Calculated properties

With transition-state theory on HSE06-D3(BJ)//r2SCAN+rVV10, we obtain for the reaction [C5H7O2]* + Mo(cht)(CO)3 → [C5H7O2]Mo(cht)(CO)2* + CO (Mo(cht)(CO)3 = tricarbonyl(cycloheptatriene)molybdenum) at a full inhibitor layer of acetylacetone (enol) (bound by Hacac + OH* → C5H7O2* + H2O; 3.6 per nm²), less one molecule per cell, on amorphous Al2O3 with 7.2 OH per nm² (1.11 nm² cell, gas at 10 Pa) (remark: not checked against measurements; a lower path may exist; from a constrained structure, not a true saddle; one patch of a glass that a learned potential made; the slab has a lower form; the top may be a constrained point on the way into the layer; with estimated vibrations) a base-10 logarithm of the unimolecular rate constant from the adsorbed state in s⁻¹ at 250 °C of -15.4.
Calculations on gaseous Zn(CH2)(CH3) with ωB97X-D3(BJ) yield a magnitude of the dipole moment of 0.07 D.
With DD-RSH-CAM, we obtain for Au$_{i}$ in 2H-tungsten disulfide [P6$_{3}$/mmc] (remark: a lower state may be missing; this method missed its lab check) a q$_{max}$ (stable charge states) of 1 e and a lowest stable charge state of -1 e.
Calculations on a C atom (in C3H7Cl2Si; bonded to 2 H, C and Si) of reacted Si(nPr)Cl3 (split into C3H7Cl2Si (on Cu) and Cl (on Cu)) on bare Cu(111) (coverage 1.14 per nm²) with r2SCAN ΔSCF on r2SCAN+rVV10 geometries (remark: its lab check passed, but had no case like this; other products may be lower) yield a C 1s core-level binding energy relative to E$_{F}$ (calibrated against one experimental peak) of 283.85 eV.
With HSE06 on r2SCAN geometries, we obtain for an O atom (bonded to 3 In and 1 Zn at 2.04 to 2.23 Å) in amorphous InGaZnO4 (cooled at 270 K/ps) (defect-free, quenched sample 6) (remark: such values missed their lab check; a learned potential made the glass) a nuclear quadrupole coupling constant C_Q of ¹⁷O of -3.80 MHz.
Calculations on the gas-phase reaction Al(NHtBu)3 → Al(NH2)(NHtBu)2 + Me2C=CH2 with r2SCAN-D4//PBE0-D3(BJ) (remark: not checked against measurements) yield an enthalpy of activation, ΔH‡, at T = 298 K for one step of 265.0 kJ/mol.
Calculations on an adatom of Sb on free-standing monolayer PdSe2 (pentagonal) with r2SCAN+rVV10+SOC (remark: such values missed their lab check) yield an E(0/+) - E$_{VBM}$ of 0.26 eV, an E$_{CBM}$ - E(0/+) of 1.35 eV, a Fermi-level position of the +1/0 charge-state transition, with the vacuum level as zero of -5.35 eV, an E(−/0) - E$_{VBM}$ of 1.34 eV, an E$_{CBM}$ - E(−/0) of 0.27 eV and a Fermi-level position of the 0/-1 charge-state transition, with the vacuum level as zero of -4.27 eV.
With GGA-PBEsol, we obtain for Cl randomly substituted for Ru in cubic RuAl (ruthenium aluminide) [Pm$\bar{3}$m] (6.1 defects per 100 lattice sites, i.e. 12% of the Ru sublattice) (remark: many defects may have changed form on relaxing) a typical spacing from one chlorine atom to the closest other chlorine atom of 3.05 Å, a typical interatomic distance from chlorine to the closest ruthenium atom of 2.50 Å, a typical interatomic distance from chlorine to the closest aluminum atom of 2.36 Å, a typical spacing from one ruthenium atom to the closest other ruthenium atom of 2.94 Å, a typical interatomic distance from ruthenium to the closest aluminum atom of 2.50 Å and a typical spacing from one aluminum atom to the closest other aluminum atom of 2.82 Å.
With transition-state theory on r2SCAN+rVV10, we obtain for the reaction Ru(tmm)(CO)3 → C7H5O3Ru* + H* (by C-H scission; Ru(tmm)(CO)3 = tricarbonyl(trimethylenemethane)ruthenium) at a full inhibitor layer of aniline (bound by aniline → C6H6N* + ½ H2; 2.0 per nm²) on bare W(110) slab (supercell area 1.48 nm², p$_{gas}$ = 10 Pa) (remark: not checked against measurements; with estimated vibrations) an Arrhenius E$_{a}$ of the reaction from the adsorbed state at 250 °C of 3.62 eV, a log10 of the pre-exponential factor for the reaction from the adsorbed state in s⁻¹ at 250 °C of 13.1, a base-10 logarithm of the unimolecular rate constant from the adsorbed state in s⁻¹ at 250 °C of -21.8 and a log10 of the probability of reaction per gas-surface collision at 250 °C of 0.0.
Calculations on the gas-phase ion-pair dissociation e⁻ + PdOCl → PdCl⁺ + O⁻ + e⁻ with ωB97M-V//ωB97X-D3(BJ) (remark: not checked against measurements; unsure, as CCSD(T) disagrees) yield a 0 K thermochemical threshold energy of 10.53 eV.
With scalar-relativistic LDA, we obtain for the isolated neutral B–Si diatomic system (lowest-energy state found, with respect to the isolated atoms) (remark: not checked against measurements) a pair potential V(r) at r = 1.3 Å of 3.064 eV, a pair potential V(r) at r = 1.4 Å of 0.112 eV, a pair potential V(r) at r = 1.5 Å of -1.730 eV and a pair potential V(r) at r = 1.6 Å of -2.966 eV.
Calculations on a freestanding [100]-oriented nanowire, 1.65 nm in diameter, of tetragonal MoSi$_{2}$ (molybdenum disilicide) [I4/mmm] (51 atoms per unit cell, composition Mo$_{17}$Si$_{34}$) with r²SCAN (remark: this method missed its lab check on elements' work functions; magnetic here, unlike the bulk, perhaps spuriously) yield a WF of 4.55 eV.
With rev-vdW-DF2//r2SCAN+rVV10, we obtain for the reaction Ru(tmm)(CO)2* + H2 → RuH(CO)2(tmm·H)* (and then RuC6H8O2 leaves to the gas) on AlN(0001), with NH2 on three in four of the top Al atoms and NH3 on the rest, carrying the product of Ru(tmm)(CO)3 → Ru(tmm)(CO)2* + CO (1.00 nm² cell) (remark: not checked against measurements; the polar slab has an unscreened field; the precursor's own reaction is doubtful) a ΔE$_{r}$ for forming the adsorbed products from the non-interacting reactants, with the surface annealed of -0.53 eV, an overall energy change from isolated reactants to isolated products (with annealing of the surface) of -0.01 eV and a desorption energy of the gaseous by-product of 0.52 eV.
Calculations on subsurface interstitial O under the Si-terminated IrSi(011) surface (axes b < a < c, 1.3 O atoms/nm², most stable site up to 2.15 Å deep) with rev-vdW-DF2 (remark: this method missed its lab check on pure metals) yield an oxygen absorption energy from H$_{2}$O gas with release of H$_{2}$ gas (positive = endothermic) of 1.88 eV and a relative energy vs. surface O of 1.83 eV.
Calculations on a free-standing 0.89 nm thick (110) film of Mo [Im-3m] (4 atomic layers, 300 K, current along [1-1-1]) with r²SCAN (remark: not checked against measurements) yield a ballistic-limit G/W (chemical potential shift Δμ = -0.2 eV) of 17.4 G₀/nm, a ballistic-limit G/W (chemical potential shift Δμ = -0.1 eV) of 18.0 G₀/nm, a ballistic-limit G/W (chemical potential shift Δμ = +0.1 eV) of 19.0 G₀/nm and a ballistic-limit G/W (chemical potential shift Δμ = +0.2 eV) of 20.5 G₀/nm.
Calculations on an m-HfO$_{2}$ ($\bar{1}$11) slab in vacuum (P21/c, 5 cation layers) (each face with 2 O exchanged for NH per 44 Å²) with r2SCAN+rVV10 (remark: the same calculation in HSE06 missed its lab check; sensitive to the arrangement of H; the k-mesh can miss a band edge) yield an IP (bulk VBM, average of both sides) of 6.09 eV.
With r²SCAN, we obtain for an O atom (bonded to 1 Ga and 3 Zn; 3.31 Å from the defect) at interstitial H (charge +1; as a hydroxyl; nearest metals Zn at 2.5 Å, Zn at 2.5 Å, Zn at 2.5 Å, In at 2.6 Å and Zn at 3.1 Å) in In-Ga-Zn oxide (amorphous, 1:3:6 metal atomic ratio) (remark: not checked against measurements; a learned potential made the glass; without the cell's charged background, about 0.2 eV higher per unit of positive charge; with the core hole its sign may differ) a ΔE$_{B}$(O 1s, initial state) with respect to the pristine-film O average of 0.64 eV and a defect-induced initial-state shift in the O 1s binding energy of the same atom of 0.09 eV.
Calculations on missing O atom near the interface of amorphous Al$_{2}$O$_{3}$ with amorphous In$_{3}$GaZn$_{2}$O$_{8}$ (2.1 Å into the amorphous Al2O3 from interface 2, total charge +1, reaction: H in the O vacancy → the vacancy + H on a nearby anion) with HSE (remark: one path at one site in one model; the products have a lower arrangement; not checked against measurements) yield an activation energy for the reverse reaction, E$_{a}$,r of 0.53 eV and a ΔE = E$_{final}$ − E$_{initial}$ of 2.37 eV.
With r²SCAN, we obtain for a freestanding (010) thin film (t = 0.4 nm) of orthorhombic Ru$_{2}$Si [Pnma] (2-layer slab) (remark: not checked against measurements) an energy ΔE above the bulk crystalline phase (T = 0 K) of 0.959 eV atom⁻¹ and an excess energy per unit nominal surface area at 0 K of 2.36 J/m2.
Calculations on the gas-phase reaction Zn(C2H5)Cl → ZnCl + C2H5 with a collision-limit estimate on PBE0-D3(BJ) with Lindemann falloff (remark: not checked against measurements) yield a log10 of the upper-bound rate coefficient in s⁻¹ (300 °C, 100 Pa N$_{2}$ buffer gas) of -7.3.
With rev-vdW-DF2, we obtain for BH2Cl adsorbed on Ir(111) (remark: this method missed its lab check on binding energies) an adsorption free energy in the harmonic approximation at 200 °C and 10 Pa of -0.84 eV, an adsorption free energy in the harmonic approximation at 300 °C and 10 Pa of -0.58 eV and an adsorption free energy in the harmonic approximation at 400 °C and 10 Pa of -0.33 eV.
With r2SCAN-D4/SMD//B3LYP-D4, we obtain for the H$_{3}$PO$_{4}$-induced splitting of the Si–N bond in a water-solvated silicon nitride cluster (Si(NHSiH$_{3}$)(NH$_{2}$)$_{2}$-NH$_{2}$) (associative pathway, 3 additional explicit waters, etchant concentration 1 mol/L) (remark: this method missed its lab check; in ωB97M-V/SMD it lies below a neighboring minimum, so is no barrier from that side) a Gibbs free energy of TS2 (2 H transfers) relative to the separated reactants at 25 °C of -34.2 kJ/mol.
With HSE06 on r2SCAN geometries, we obtain for an In atom (bonded to 5 O at 2.04 to 2.27 Å) in amorphous In-Zn oxide (In:Zn = 5:1) (defect-free, quenched sample 1) (remark: such values missed their lab check, which had only other elements; a learned potential made the glass) a QCC C_Q for In-115 of 290 MHz.
Calculations on wurtzite Ga0.75Sc0.25N with B on 8.33% of the cation sites (stress-free, one quasi-random Ga32Sc12B4N48 cell, single domain) with DFT-LDA (remark: not checked against measurements) yield a stiffness matrix element C11 of 275 GPa, a stiffness matrix element C12 of 134 GPa, a stiffness matrix element C13 of 117 GPa, a stiffness matrix element C33 of 266 GPa and a stiffness matrix element C44 of 77 GPa.
Calculations on gaseous AlMe(OAc) (name: (acetato)(methyl)aluminium) with ωB97M-V without VV10//ωB97X-D3(BJ) yield a permanent electric dipole moment of 2.31 D.
Calculations on a primary O recoil in SiO$_{2}$ (silica) (low-quartz structure, supercell of 180 atoms at 0 K, struck atom bound to 2 Si and launched with 15.7 eV along [0.1 0.09 -0.19 1], 54° from the vector to a bonded atom, Si at forward distance 1.0 Å and lateral offset 1.3 Å, one simulation) with r2SCAN molecular dynamics yield a distance of the primary knock-on atom (PKA) from its initial position at 2.45 fs of 0.33 Å, a distance of the primary knock-on atom (PKA) from its initial position at 4.09 fs of 0.54 Å, a distance of the primary knock-on atom (PKA) from its initial position at 5.8 fs of 0.73 Å, a distance of the primary knock-on atom (PKA) from its initial position at 8.6 fs of 1.02 Å, a distance of the primary knock-on atom (PKA) from its initial position at 12.76 fs of 1.40 Å and a distance of the primary knock-on atom (PKA) from its initial position at 18.91 fs of 1.83 Å.
With PBEsol on r2SCAN+rVV10 geometries, we obtain for a tetragonal KNbO$_{3}$(001) thin film (space group P4mm) with gold (001) top and bottom electrodes shorted together (17 cation planes thick, ending in NbO2, fcc Au strained to fit the film, abrupt single-domain model) (remark: not checked against measurements; sensitive to the k-mesh; carriers spilled into the film in r2SCAN+rVV10, so barriers and fields reflect a pinned band edge, not the interface) a through-thickness electric field in the film (positive along P, negative against it) of -0.1 MV/cm.
With ωB97M-V//ωB97X-D3(BJ), we obtain for the gas-phase dissociative ionization e⁻ + SiMe3(OEt) → SiMe3 + OEt⁺ (rearranged) + 2 e⁻ (remark: not checked against measurements) a 0 K thermochemical threshold energy of 11.34 eV.
Calculations on the gas-phase silylation SnCl2 + Si2H6 → Sn(SiH3)Cl + SiH3Cl with PW6B95-D3(BJ)//ωB97X-D3(BJ) (remark: not checked against measurements) yield a molar reaction enthalpy Δ$_{r}$H at T = 298 K of 47.8 kJ/mol.
With harmonic transition-state theory on r2SCAN+rVV10//rev-vdW-DF2, we obtain for the reaction hfac* → CF3C(O)CC(CF3)O* + H* on Al-terminated θ-CuAl2(001) (hfac: hexafluoroacetylacetonate) (remark: the same calculation in rev-vdW-DF2 missed its lab check on barriers; the saddle has no imaginary mode on a rigid slab; the surface itself rearranges; a much lower path may exist) a log10(k$_{rev}$/s⁻¹) at 300 °C, per site at unit coverages of 2.5.
Calculations on the isolated neutral Br–Sb diatomic system (lowest electronic state found, head-on collision, vs. center-of-mass energy) with scalar-relativistic r2SCAN (remark: not checked against measurements) yield a minimum approach distance at an energy of 1000 eV of 0.677 Å and a minimum approach distance at an energy of 3000 eV of 0.4763 Å.
Calculations on gaseous Mn(MeCp)(CO)2⁺ (quartet, cation of: dicarbonyl(methylcyclopentadienyl)manganese) with ωB97X-D3(BJ) yield a shortest center-to-ligand Mn-C distance of 1.974 Å, a longest centre–ligand distance r$_{max}$(Mn–C) of 2.206 Å, a ∠C–Mn–C of 98 degrees, a smallest C-Mn-MeCp angle of 130 degrees and a largest C-Mn-MeCp angle of 131 degrees.